LaYAsTe in R3m
functional: r2SCAN+rVV10
field gradient Vzz (As): 0.75 ×10²¹ V/m²
field gradient's asymmetry (As): 0.00
quadrupole coupling size (As): 5.61 MHz
highest NQR line (As): 2.80 MHz
field gradient Vzz (Te): 1.33 ×10²¹ V/m²
field gradient's asymmetry (Te): 0.00

Sr3La2PuN6 in C2/m
functional: r2SCAN meta-GGA
field gradient Vzz (La): 16.1 ×10²¹ V/m²
field gradient's asymmetry (La): 0.38
quadrupole coupling size (La): 80.4 MHz
highest NQR line (La): 17.0 MHz

reidite (ZrSiO4) in I41/a
functional: r2SCAN meta-GGA
field gradient Vzz (Zr): 1.01 ×10²¹ V/m²
field gradient's asymmetry (Zr): 0.00
quadrupole coupling size (Zr): 4.30 MHz
highest NQR line (Zr): 1.29 MHz
field gradient Vzz (Si): 3.21 ×10²¹ V/m²
field gradient's asymmetry (Si): 0.00

La2RhGe3 in P6/mmm
functional: r2SCAN meta-GGA
field gradient Vzz (Rh): 11.4 ×10²¹ V/m²
field gradient's asymmetry (Rh): 0.00
field gradient Vzz (Ge): 7.39 ×10²¹ V/m²
field gradient's asymmetry (Ge): 0.07
quadrupole coupling size (Ge): 35.0 MHz
highest NQR line (Ge): 5.83 MHz

Cr2Se3 in P-31c
functional: r2SCAN meta-GGA
field gradient Vzz (Se): 7.56 ×10²¹ V/m²
field gradient's asymmetry (Se): 0.22

LiWF6 in P-1
functional: r2SCAN+U
field gradient Vzz (Li): 0.025 ×10²¹ V/m²
field gradient's asymmetry (Li): 0.58
quadrupole coupling size (Li): 0.024 MHz
highest NQR line (Li): 0.013 MHz
field gradient Vzz (W): -29.8 ×10²¹ V/m²
field gradient's asymmetry (W): 0.34

Pt2PdIn in P2_1/m
functional: r2SCAN meta-GGA
field gradient Vzz (Pd): 5.73 ×10²¹ V/m²
field gradient's asymmetry (Pd): 0.27
quadrupole coupling size (Pd): 91.5 MHz
highest NQR line (Pd): 27.0 MHz
field gradient Vzz (In): 5.71 ×10²¹ V/m²
field gradient's asymmetry (In): 0.23

MnRh2Al3 in P4/mmm
functional: r2SCAN meta-GGA
field gradient Vzz (Mn): 2.61 ×10²¹ V/m²
field gradient's asymmetry (Mn): 0.00
quadrupole coupling size (Mn): 20.8 MHz
highest NQR line (Mn): 6.25 MHz
field gradient Vzz (Rh): 3.02 ×10²¹ V/m²
field gradient's asymmetry (Rh): 0.00

Rb2LiGeI5 in Cmc2_1
functional: r2SCAN+rVV10
field gradient Vzz (Li): 0.089 ×10²¹ V/m²
field gradient's asymmetry (Li): 0.37
quadrupole coupling size (Li): 0.086 MHz
highest NQR line (Li): 0.044 MHz
field gradient Vzz (Ge): -4.26 ×10²¹ V/m²
field gradient's asymmetry (Ge): 0.14

C14H28N2O8 in P-1
functional: r2SCAN+rVV10
field gradient Vzz (N): -3.73 ×10²¹ V/m²
field gradient's asymmetry (N): 0.22
quadrupole coupling size (N): 1.84 MHz
highest NQR line (N): 1.49 MHz

GeSe in Pmmn
functional: r2SCAN meta-GGA
field gradient Vzz (Ge): 4.26 ×10²¹ V/m²
field gradient's asymmetry (Ge): 0.63
quadrupole coupling size (Ge): 20.2 MHz
highest NQR line (Ge): 3.26 MHz
field gradient Vzz (Se): 3.77 ×10²¹ V/m²
field gradient's asymmetry (Se): 0.62

AgNbTeO6 in P-31c
functional: r2SCAN meta-GGA
field gradient Vzz (Ag): 0.25 ×10²¹ V/m²
field gradient's asymmetry (Ag): 0.00
field gradient Vzz (Nb): 6.68 ×10²¹ V/m²
field gradient's asymmetry (Nb): 0.00
quadrupole coupling size (Nb): 51.7 MHz
highest NQR line (Nb): 8.62 MHz